Computed values

DFT (r2SCAN) run on (100)-oriented Co3Pt3Ni2 surface [Immm], 9.1 Å film finished: mean density of states in a window of roughly ±0.2 eV centred on EF = 0.865 states/eV per atom, spin polarization ratio near the Fermi energy = -71.06 %, largest atomic spin magnetic moment = 2.183 μB
hybrid DFT (HSE06) run on CuFeSb [P4/nmm], (100) surface, 5.8 Å film finished: net spin moment = 1.1 μB per atom
r²SCAN+rVV10 run on Sc3Ru2Cu [P4/mmm], (110) surface, 6.8 Å film (remark: doubtful) finished: mean density of states in a window of roughly ±0.2 eV centred on EF = 0.836 states/eV per atom
DFT-PBEsol run on Si3Ge2Sn [I-4m2] finished: elastic constant C33 = 119.3 GPa, elastic constant C44 = 55.54 GPa, ν_VRH = 0.244, Vickers hardness (empirical model) = 6.854 GPa
BEEF-vdW run on (010)-oriented CaPtAl surface [Pbcm], 11.3 Å film finished: work function φ = 3.6 eV
DFT-PBEsol run on Ga2PAs [P4/mmm] finished: mean density of states in a window of roughly ±0.4 eV centred on EF = 0.488 states/eV per atom, Voigt–Reuss–Hill shear modulus = 28.81 GPa, Hill Young's modulus EH = 78.10 GPa, elastic constant C11 = 124.5 GPa, elastic constant C12 = 87.63 GPa, elastic constant C13 = 53.89 GPa
rVV10 run on GaSnTe [R-3m] finished: calculated energy gap = 0.0 eV
SevenNet-l3i5 (machine-learned potential) run on La2Ir2Ni [C2/m], neutral Ir vacancy, 30-atom cell, from the pure elements finished: E_form = 1.8 eV